Computed values

a-InGaZnO₄ (cooling rate 270 K/ps), Ga atom (bonded to 4 O; 3.47 Å from the defect) at an O vacancy holding one H (charge -1; as H on metal; the missing O was bonded to 1 In and 3 Zn; nearest metals In at 1.6 Å, In at 1.8 Å, Zn at 2.0 Å, Zn at 3.6 Å and In at 3.9 Å)
functional: r2SCAN meta-GGA
remark: not checked against measurements; a learned potential made the glass; metals trap two of the electrons, and in HSE06 such forms are almost never as stable as charge +1; includes a lasting rearrangement of the glass; without the cell's charged background, about 0.2 eV higher per unit of positive charge; with the core hole its sign may differ
initial-state chemical shift of the Ga 1s binding energy from its mean in the defect-free film: 0.18 eV
defect-induced initial-state shift in the Ga 1s binding energy of the same atom: 0.05 eV